Na₂CoN in P3̄m1, No. 164 by r2SCAN → maximum local moment m_max 1.37 Bohr magnetons, J_s 0.00 T, energy advantage of parallel spin alignment over the best alternative arrangement -352 meV per magnetic atom